Computed values

At the phonons alone in r2SCAN, at 300 K level, CoPtO2 (R-3m) shows an electronic mean free path ℓ at T = 300 K calculated with r²SCAN of 57.5 nm.
At the r2SCAN level, orthorhombic ScZrF₇ (Amm2) shows a mass density of 3.17 g/cm3 and a cohesive energy E_c of 5.85 eV per atom.
According to r2SCAN, rhombohedral RbSb(BF₄)F₃ (R3) has a mass density of 3.44 g/cm3, an E_hull (compound itself excluded from the hull) of 60 meV/atom and a cohesive energy E_c of 4.45 eV per atom.
At the r2SCAN level, K2Pb2Se3 (R3) shows a magnetization M of 0.00 μ_B/atom.
According to r2SCAN, tetragonal ZrTi₂Ga₄ (I4/mmm) has a clean-limit coherence length (r2SCAN) of 675 nm, a r2SCAN London penetration depth λ_L in the clean limit of 60 nm, a twice the first moment of the Eliashberg function α²F(ω) in r2SCAN of 180 meV², a logarithmic moment ω_log of the Eliashberg spectral function at the r2SCAN level of 15.9 meV and a defect-free depairing current density j_dp of 4 MA/cm².
At the r2SCAN+rVV10 level, monoclinic Ag₂MnZrS₄ (Pm) shows a magnetization M of 0.00 μ_B/atom.
At the r2SCAN+rVV10 level, trigonal K₂Ge₂Si₂O₇ (P3̄m1) shows an enthalpy of formation of -2.42 eV per atom.
According to r2SCAN, monoclinic Rb₂Tl₃InCr₆O₂₄ (C2/m) has a r2SCAN electronic dielectric constant of 3.68.
At the PBEsol level, monoclinic Ba₂HfPoO₆ (C2/m) shows a mass density of 8.12 g/cm3.
According to r2SCAN, rhombohedral Tm₂CuNiO₆ (R3) (remark: 4f moments left out) has a magnetization M of 0.10 μ_B/atom.
According to r2SCAN+rVV10, monoclinic Be(N₃)Br (C2/c) has an enthalpy of formation of -0.28 eV per atom.
At the PBE level, rhombohedral Sc₂BNH (R3̄m) shows an atomic volume of 10.2 Å³/atom.
According to PBEsol, tetragonal Ho₂CuSb₄ (P4₂/nmc) has an energy to promote an f electron to empty band states (Hubbard-I limit) of 5.8 eV.
At the r2SCAN level, hexagonal PtAsS (P6̄m2) shows a theoretical E_gap of 0.00 eV.
At the HSE06 with spin-orbit coupling level, trigonal GeSiBr (P3̄m1) shows a minimum direct gap minus fundamental gap from HSE06 with spin-orbit coupling of 0.00 eV and a SOC-induced band gap narrowing (HSE06) of 0.09 eV.
According to isotropic Eliashberg theory in PBEsol, Heusler ScCu₂In has an isotropic Migdal–Eliashberg critical temperature of 0.0 K.
At the HSE06 level, rhombohedral TlCdAsTe₃ (R3m) shows a theoretical E_gap of 0.55 eV.
At the r2SCAN level, orthorhombic Na₄Mg₅Se₅Cl₄ (Pmn2₁) shows a magnetization M of 0.00 μ_B/atom.
According to r2SCAN, trigonal MgPtI₆ (P312) has a principal EFG component V_zz at I of 78.97 10²¹ V/m², an iodine quadrupole asymmetry parameter of 0.42 and a C_Q(¹²⁷I) of 1313.7 MHz.
At the PBEsol level, Tc2ZnSi2 (I4/mmm) shows a mass density of 8.03 g/cm3 and a DOS at the Fermi level of 0.67 per eV per atom.
At the r2SCAN level, defect chalcopyrite HgGa2Te4 (I-4) shows an ε_inf of 10.03.
According to r2SCAN, monoclinic Co₂FeO₆ (C2/m) has an enthalpy of formation of -1.18 eV per atom.
According to DD-r2SCANH with spin-orbit coupling, LiLa4AgO8 (Cmmm) has an E_g^dir − E_g (DD-r2SCANH) of 0.23 eV.
At the HSE06 level, monoclinic AgBiHgI₆ (C2) shows a theoretical E_gap of 1.98 eV.